Mg migration along the hcp Ru (11-21)[1-100] symmetric tilt GB by DFT-r2SCAN (remark: this method missed its lab check) → segregation energy from its most stable site in bulk Ru (negative if bound) -0.61 eV